Simulation summary

| Formula | Symmetry | Functional | Density of states N(E) averaged over approximately E_F ± 0.2 eV [states/eV per atom] |
|---|---|---|---|
| AlB3As4 | Pmm2, #25 | PBE+D3(BJ) | 0.053 |